Calculated properties

Sn5Sb4Te (No. 71) / r2SCAN+rVV10 / real dielectric function ε1(633 nm): -25 / imaginary permittivity ε″ at 633 nm: 28
La5PtGe2 (Pbam) / r2SCAN / nearest-neighbour bond length d(La–Pt): 2.89 Å / nearest-neighbour bond length d(La–Ge): 3.20 Å
C5H5CoN7O2 (No. 14) / r2SCAN+rVV10 / me*: 8.20 m0
Cs7Fe2O8 (cesium iron oxide) (No. 14) / r2SCAN+U / E above hull: 0.0 meV/atom / mass density: 4.87 g cm⁻³
Y-Cu-Al compound Y3Cu2Al4 (No. 12) / r2SCAN / interband part of Im ε(ω) at a photon energy of 0.5 eV: 55 / interband part of Im ε(ω) at a photon energy of 0.75 eV: 38 / interband part of Im ε(ω) at a photon energy of 1 eV: 43 / interband part of Im ε(ω) at a photon energy of 1.25 eV: 32 / interband part of Im ε(ω) at a photon energy of 1.5 eV: 22 / interband part of Im ε(ω) at a photon energy of 2 eV: 12
Mg4ZnGa2 (R-3m) / r2SCAN / cell volume per atom: 19.8 Å³ per atom
GaPuF6 (gallium plutonium fluoride) (No. 166) / r2SCAN / me*: 8.50 m0
Ca8Cu3In4N5 (calcium copper indium nitride) (No. 71) / r2SCAN / position of the reflectivity dip: 510 nm / reflectance at the dip: 44 %
Pu3Br3F5 (P-62m) / r2SCAN+rVV10 / formation energy from the elements: -3.19 eV/atom
BaSnV2O8 (barium tin vanadium oxide) (No. 147) / r2SCAN / n(V 3d) per atom summed over filled states: 2.9 / occupied V 3d band centre relative to the VBM: -2.73 eV / n(O 2p) per atom summed over filled states: 4.9 / occupied O 2p band centre relative to the VBM: -1.76 eV
NaIn2I3 (sodium indium iodide) (No. 71) / r2SCAN+rVV10 shifted to the HSE06 gap / zero-frequency electronic refractive index: 2.41 / electronic dielectric constant: 5.83 / index of refraction at 589 nm: 2.71 / birefringence in the long-wavelength limit: 0.155 / Δn at 589 nm: 0.292 / threshold energy for direct absorption of 1 per micrometer: 2.40 eV
FeB-type YNi / r2SCAN / mean Bader basin volume V_Bader of Y: 16.9 Å^3 / mean Bader basin volume V_Bader of Ni: 23.2 Å^3
KGdP4O12 (No. 15) / r2SCAN / hole effective mass mh* at 3° from [001]: 2.9 m0 / hole effective mass at 3° from the a* axis: 40 m0
NbNi4Cu (F-43m) / r2SCAN / partial DOS of Nb 4d states at EF per eV and Nb atom: 0.41 / partial DOS of Ni 3d states at EF per eV and Ni atom: 0.53 / partial DOS of Cu 3d states at EF per eV and Cu atom: 0.055
Ac2IF5 (No. 71) / r2SCAN / electric field gradient Vzz at Ac: 22.7 ×10²¹ V/m² / electric field gradient asymmetry η at the actinium nucleus: 0.14 / electric field gradient Vzz at I: -14.1 ×10²¹ V/m² / electric field gradient asymmetry η at the iodine nucleus: 0.88 / abs(CQ) for I: 235 MHz / maximum iodine nuclear quadrupole resonance (NQR) frequency: 63.5 MHz
Pt2AgB2 (I4/mmm) / r2SCAN / DOS at the Fermi level (SOC included): 0.24 per eV per atom